We ran r2SCAN meta-GGA on a Ge dangling bond (backed by two Si and one Ge) with added H near the interface of SiO2 on relaxed Si0.75Ge0.25(001) (1.4 Å into the Si0.75Ge0.25 from interface 1) (remark: one site in one model; a lower structure may be missing; the same calculation in HSE06 missed its lab check) and found that its passivation reaction energy (negative if exothermic) exchanging atoms with H2 molecules (Fermi level at mid-gap of Si0.75Ge0.25) is -0.74 eV.

We ran HSE06 hybrid DFT on an O vacancy with added 2 H near the interface of amorphous HfO2 on amorphous InGaZn4O7 (0.6 Å into the amorphous InGaZn4O7 from interface 1) (remark: one site in one model; a nearby site is lower; a lower state of another sort isn't counted; includes a wider rearrangement of the stack; a lower structure may be missing; the passivant doesn't stay bonded at the defect; not checked against measurements) and found that its passivation reaction energy (negative if exothermic) exchanging atoms with H2 molecules (Fermi level at mid-gap of amorphous InGaZn4O7) is -2.56 eV.

We ran HSE06 hybrid DFT on Al_Ga with added H near the a-SiO₂/a-InGaZnO₄ interface (0.3 Å into the amorphous InGaZnO4 from interface 1) (remark: one site in one model; not checked against measurements) and found that its passivation reaction energy (negative if exothermic) exchanging atoms with H2 molecules (Fermi level at mid-gap of amorphous InGaZnO4) is -2.10 eV.

When an As dangling bond (backed by two Ga and one As) with added H near the interface of Al2O3 on As-terminated GaAs(001) (1.2 Å into the GaAs from interface 2, the lower As-terminated (001) face of GaAs against Al2O3) is calculated with HISS (remark: one site in one model; a lower structure may be missing; not checked against measurements), the passivation reaction energy (negative if exothermic) exchanging atoms with H2 molecules (Fermi level at mid-gap of GaAs) is 0.42 eV.

We ran HSE06 hybrid DFT on an O vacancy with added H near the interface of amorphous Al2O3 on amorphous InGaZnO4 (0.7 Å into the amorphous InGaZnO4 from interface 2) (remark: one site in one model; a lower structure may be missing; the passivant doesn't stay bonded at the defect; an unsure charge correction; not checked against measurements) and found that its passivation reaction energy (negative if exothermic) exchanging atoms with H2 molecules (Fermi level at mid-gap of amorphous InGaZnO4) is -2.02 eV.

When O vacancy decorated with 2 H atoms near the amorphous HfO₂/amorphous InGa₃Zn₂O₈ interface (1.4 Å into the amorphous InGa3Zn2O8 from interface 1) is calculated with r2SCAN meta-GGA (remark: one site in one model; includes a wider rearrangement of the stack; a lower structure may be missing; the passivant doesn't stay bonded at the defect; not checked against measurements), the passivation reaction energy (negative if exothermic) exchanging atoms with H2 molecules (Fermi level at mid-gap of amorphous InGa3Zn2O8) is -4.14 eV.

When Al_Zn with added H near the a-Al₂O₃/a-InGaZn₄O₇ interface (6.7 Å into the amorphous InGaZn4O7 from interface 1) is calculated with r2SCAN meta-GGA (remark: one site in one model; not checked against measurements), the passivation reaction energy (negative if exothermic) exchanging atoms with H2 molecules (Fermi level at mid-gap of amorphous InGaZn4O7) is -1.22 eV.

When an N dangling bond (backed by two Si) with added H near the interface of nitrided SiO2 on Si(110) (0.2 Å into the Si from interface 2) is calculated with r2SCAN meta-GGA (remark: one site in one model; the defect moves or rebonds away from this site; a lower structure may be missing; the same calculation in HSE06 missed its lab check), the passivation reaction energy (negative if exothermic) exchanging atoms with H2 molecules (Fermi level at mid-gap of Si) is -1.01 eV.

We ran HSE06 hybrid DFT on an O vacancy with added 2 H near the interface of HfO2 on Si(001) (0.3 Å into the amorphous HfO2 from interface 1, the upper (001) face of Si against HfO2) (remark: one site in one model; the defect moves or rebonds away from this site; a nearby site is lower; the passivant doesn't stay bonded at the defect; its depth differs with its charge; not checked against measurements) and found that its passivation reaction energy (negative if exothermic) exchanging atoms with H2 molecules (Fermi level at mid-gap of Si) is -0.47 eV.

When N_Si + H near the Al₂O₃/Si(001) interface (3.5 Å into the Si from interface 1, the upper (001) face of Si against Al2O3) is calculated with HSE06 hybrid DFT (remark: one site in one model; the passivant doesn't stay bonded at the defect; not checked against measurements), the passivation reaction energy (negative if exothermic) exchanging atoms with H2 molecules (Fermi level at mid-gap of Si) is -0.80 eV.

We ran HSE06 hybrid DFT on a Si vacancy with added 2 H near the interface of SiO2 on 4H-SiC(11-20) (2.3 Å into the 4H-SiC from interface 1) (remark: one site in one model; the defect moves or rebonds away from this site; not checked against measurements) and found that its passivation reaction energy (negative if exothermic) exchanging atoms with H2 molecules (Fermi level at mid-gap of 4H-SiC) is -2.18 eV.

We ran HSE06 hybrid DFT on Ge_In with added H near the a-HfO₂/a-In₃GaZn₂O₈ interface (3.3 Å into the amorphous In3GaZn2O8 from interface 1) (remark: one site in one model; its depth differs with its charge; not checked against measurements) and found that its passivation reaction energy (negative if exothermic) exchanging atoms with H2 molecules (Fermi level at mid-gap of amorphous In3GaZn2O8) is -1.38 eV.

We ran r2SCAN meta-GGA on a Si dangling bond (backed by three Si, a centre of the Pb family) with added H near the interface of Si₂N₂O on a Si(001) substrate (0.9 Å into the Si from interface 1) (remark: one site in one model; a lower structure may be missing; the same calculation in HSE06 missed its lab check) and found that its passivation reaction energy (negative if exothermic) exchanging atoms with H2 molecules (Fermi level at mid-gap of Si) is -0.91 eV.

When a near-interface N dangling-bond defect (N bonded to two Si) with additional H in Si₃N₄/Si(001) (4.1 Å into the amorphous Si3N4 from interface 2) is calculated with HISS (remark: one site in one model; a lower structure may be missing; not checked against measurements), the passivation reaction energy (negative if exothermic) exchanging atoms with H2 molecules (Fermi level at mid-gap of Si) is -1.64 eV.

When a Ge dangling bond (backed by two Ge and one Si) with added H near the interface of SiO2 on relaxed Si0.25Ge0.75(001) (0.5 Å into the Si0.25Ge0.75 from interface 2) is calculated with HISS (remark: one site in one model; a lower structure may be missing; the same calculation in HSE06 missed its lab check), the passivation reaction energy (negative if exothermic) exchanging atoms with H2 molecules (Fermi level at mid-gap of Si0.25Ge0.75) is -0.84 eV.

When Si on In's site with added H near the interface of amorphous Al2O3 on bixbyite In2O3(001) (3.7 Å into the bixbyite In2O3 from interface 1) is calculated with r2SCAN meta-GGA (remark: one site in one model; not checked against measurements), the passivation reaction energy (negative if exothermic) exchanging atoms with H2 molecules (Fermi level at mid-gap of bixbyite In2O3) is -1.41 eV.

We ran HSE06 hybrid DFT on Ge_In with added H near the a-Al₂O₃/a-In₃GaZn₂O₈ interface (2.3 Å into the amorphous In3GaZn2O8 from interface 1) (remark: one site in one model; not checked against measurements) and found that its passivation reaction energy (negative if exothermic) exchanging atoms with H2 molecules (Fermi level at mid-gap of amorphous In3GaZn2O8) is -2.35 eV.

When a Si dangling bond (backed by three N) with added H near the interface of SiO2 on Si3N4 (model 2) (2.3 Å into the amorphous Si3N4 from interface 1) is calculated with HISS (remark: one site in one model; a lower structure may be missing; not checked against measurements), the passivation reaction energy (negative if exothermic) exchanging atoms with H2 molecules (Fermi level at mid-gap of amorphous Si3N4) is -1.87 eV.

We ran HSE06+D3(BJ) on an O dangling bond (backed by three Hf) with added H near the interface of amorphous HfO2 on monolayer MoS2 (2.0 Å into the amorphous HfO2 from interface 1) (remark: one site in one model; a lower structure may be missing; not checked against measurements) and found that its passivation reaction energy (negative if exothermic) exchanging atoms with H2 molecules (Fermi level at mid-gap of monolayer MoS2) is -1.73 eV.

When near-interfacial V_O defect with one H atom added, a-HfO₂ on a-InGaZnO₄ (1.0 Å into the amorphous InGaZnO4 from interface 1) is calculated with HISS (remark: one site in one model; includes a wider rearrangement of the stack; a lower structure may be missing; the passivant doesn't stay bonded at the defect; not checked against measurements), the passivation reaction energy (negative if exothermic) exchanging atoms with H2 molecules (Fermi level at mid-gap of amorphous InGaZnO4) is -2.24 eV.

We ran r2SCAN meta-GGA on an O vacancy with added 2 H near the interface of orthorhombic Hf0.5Zr0.5O2(100) on amorphous SiO2 (0.7 Å into the orthorhombic Hf0.5Zr0.5O2 from interface 1) (remark: one site in one model; not checked against measurements) and found that its passivation reaction energy (negative if exothermic) exchanging atoms with H2 molecules (Fermi level at mid-gap of orthorhombic Hf0.5Zr0.5O2) is -0.65 eV.

When O vacancy decorated with 2 H atoms near the amorphous HfO₂/amorphous In₂O₃ interface (6.5 Å into the amorphous In2O3 from interface 1) is calculated with HSE06 hybrid DFT (remark: one site in one model; a lower structure may be missing; the passivant doesn't stay bonded at the defect; a nearby site is lower; a lower state of another sort isn't counted; includes a wider rearrangement of the stack; an unsure charge correction; not checked against measurements), the passivation reaction energy (negative if exothermic) exchanging atoms with H2 molecules (Fermi level at mid-gap of amorphous In2O3) is -5.32 eV.

We ran r2SCAN meta-GGA on an N vacancy with added H near the interface of pseudomorphic Al0.25Ga0.75N on GaN(0001) (1.6 Å into the GaN from interface 1, the Ga face, (0001), of GaN against Al0.25Ga0.75N) (remark: one site in one model; the passivant doesn't stay bonded at the defect; not checked against measurements) and found that its passivation reaction energy (negative if exothermic) exchanging atoms with H2 molecules (Fermi level at mid-gap of GaN) is 0.26 eV.

We ran HISS on an N dangling bond (backed by three Ga) with added H near the interface of Al2SiO5 on GaN(0001) (1.3 Å into the GaN from interface 2, the N face, (000-1), of GaN against Al2SiO5) (remark: one site in one model; a lower structure may be missing; not checked against measurements) and found that its passivation reaction energy (negative if exothermic) exchanging atoms with H2 molecules (Fermi level at mid-gap of GaN) is -2.37 eV.

We ran r2SCAN meta-GGA on a Ge dangling bond (backed by two Si and one Ge) with added H near the interface of SiO2 on relaxed Si0.5Ge0.5(001) (0.5 Å into the Si0.5Ge0.5 from interface 2) (remark: one site in one model; a lower structure may be missing; the same calculation in HSE06 missed its lab check) and found that its passivation reaction energy (negative if exothermic) exchanging atoms with H2 molecules (Fermi level at mid-gap of Si0.5Ge0.5) is -0.60 eV.

When a Si dangling bond (backed by two Si and one O) with added H near the interface of La-doped HfO2/SiO2 on Si(001) (0.5 Å into the Si from interface 1, the upper (001) face of Si against SiO2) is calculated with HSE06 hybrid DFT (remark: one site in one model; a lower structure may be missing; this method missed its lab check), the passivation reaction energy (negative if exothermic) exchanging atoms with H2 molecules (Fermi level at mid-gap of Si) is -1.37 eV.

When a dangling bond on twofold Hf-coordinated O with H added near the interface between amorphous HfO₂ and a WSe₂ monolayer (1.5 Å into the amorphous HfO2 from interface 1) is calculated with r2SCAN+rVV10 (remark: one site in one model; a lower structure may be missing; not checked against measurements), the passivation reaction energy (negative if exothermic) exchanging atoms with H2 molecules (Fermi level at mid-gap of monolayer WSe2) is -0.63 eV.

We ran HSE06 hybrid DFT on an O vacancy with added 2 H near the interface of amorphous Al2O3 on amorphous InGa3Zn2O8 (5.2 Å into the amorphous Al2O3 from interface 1) (remark: one site in one model; a lower structure may be missing; the passivant doesn't stay bonded at the defect; not checked against measurements) and found that its passivation reaction energy (negative if exothermic) exchanging atoms with H2 molecules (Fermi level at mid-gap of amorphous InGa3Zn2O8) is -3.20 eV.

We ran HISS on an As dangling bond (backed by one As, one Ga and one In) with added H near the interface of Al2O3 on As-terminated In0.5Ga0.5As(001) (1.3 Å into the In0.5Ga0.5As from interface 2, the lower As-terminated (001) face of In0.5Ga0.5As against Al2O3) (remark: one site in one model; a lower structure may be missing; not checked against measurements) and found that its passivation reaction energy (negative if exothermic) exchanging atoms with H2 molecules (Fermi level at mid-gap of In0.5Ga0.5As) is -0.32 eV.